DFT results

## NiSi (P6₃/mmc, #194)
HSE results
remark: doubtful: it includes the strain energy of another functional's geometry
total energy with respect to the Pnma structure: 528.6 meV per atom

## rutile SnO₂ (P4₂/mnm, #136)
GGA-PBEsol results
total energy with respect to the Pnma structure: -132.6 meV per atom